an extra Rh atom in amorphous MgAl2O4, charge +3, mean over cells' lowest sites by r²SCAN (remark: a learned potential made the glass) → Rh Bader charge 1.29 e, spin moment of the whole cell (N↑ − N↓) 0.0 μB
bare Rh(111) surface, surface Rh atom (bonded to 9 Rh, and to N of the adsorbate; 0.1 Å above the adsorbate-free surface's top heavy atom; one of 2 alike) beside the adsorbed product of the step NMe2* → MeN=CH2* + H* (earlier: NMe2 is adsorbed alone), coverage 1.01 per nm² by r2SCAN on r2SCAN+rVV10 geometries (remark: the product may have lower forms) → Bader charge on Rh in the ground state 0.12 e, QTAIM charge of Rh in the presence of the core hole, including the hole's charge 0.00 e